Simulation summary

NiSnSb$_2$ in R3m, No. 160, (11$\bar{2}$0) facet, 8.3 Å film; r2SCAN meta-GGA; DOS near E$_F$ (about ±0.2 eV) 0.467 states/eV per atom
B19 WIr, (100) facet, 13.3 Å film; r2SCAN meta-GGA; DOS near E$_F$ (about ±0.2 eV) 0.635 states/eV per atom
GdPt$_3$ in Pm$\bar{3}$m, No. 221, (111) facet, 11.8 Å film; DFT (PBEsol); DOS near E$_F$ (about ±0.2 eV) 0.885 states/eV per atom; degree of spin polarisation around E$_F$ 2.47 %; highest spin magnetic moment among all atomic sites 6.921 μ_B
FeCoPd$_2$ in Pmmm, No. 47; PW91; DOS near E$_F$ (about ±0.2 eV) 1.002 states/eV per atom; ⟨v$_F$⟩ 2.722 10⁵ m/s; degree of spin polarisation around E$_F$ -72.53 %; highest spin magnetic moment among all atomic sites 3.119 μ_B
WMoSi4 in Cmmm, (010) surface, 15.8 Å film; DFT (PBEsol); DOS near E$_F$ (about ±0.2 eV) 0.327 states/eV per atom
Si$_2$CGe in P$\bar{4}$m2, No. 115, (100) facet, 5.2 Å film; PBE+D3(BJ); DOS near E$_F$ (about ±0.2 eV) 0.357 states/eV per atom
alpha-bismuth, (11$\bar{2}$0) facet, 4.6 Å film; DFT (PBE); DOS near E$_F$ (about ±0.2 eV) 0.341 states/eV per atom
ScHf$_5$ in P$\bar{6}$2m, No. 189, (10$\bar{1}$0) facet, 9.5 Å film; r2SCAN meta-GGA; DOS near E$_F$ (about ±0.2 eV) 0.722 states/eV per atom
SrPtGe$_3$ in I4mm, No. 107, (100) facet, 9.0 Å film; DFT (PBEsol); DOS near E$_F$ (about ±0.2 eV) 0.366 states/eV per atom
TiTaNbC$_3$ in I4mm, No. 107, (110) facet, 4.4 Å film; DFT (PBE); DOS near E$_F$ (about ±0.2 eV) 0.407 states/eV per atom
SnGe in P-6m2, (0001) surface, 21.6 Å film, hydrogen-capped; DFT (PBE); DOS near E$_F$ (about ±0.2 eV) 0.032 states/eV per atom; γ (relative to bulk and molecular H$_2$) 0.402 J m⁻²
MgSc$_2$Al in Fm$\bar{3}$m, No. 225; DFT (PBE); DOS near E$_F$ (about ±0.2 eV) 0.657 states/eV per atom; ⟨v$_F$⟩ 3.107 10⁵ m/s
InBP2 in P3m1, (11-20) surface, 5.4 Å film; DFT-LDA; DOS near E$_F$ (about ±0.2 eV) 0.385 states/eV per atom
face-centered cubic zirconium; r2SCAN meta-GGA; DOS near E$_F$ (about ±0.2 eV) 1.417 states/eV per atom; ⟨v$_F$⟩ 4.952 10⁵ m/s
TaSiC$_2$ in R3m, No. 160, (11$\bar{2}$0) facet, 4.8 Å film; DFT (PBE); DOS near E$_F$ (about ±0.2 eV) 0.282 states/eV per atom
Pt2GeSi in Pmn21, (100) surface, 7.2 Å film; revPBE; DOS near E$_F$ (about ±0.2 eV) 0.388 states/eV per atom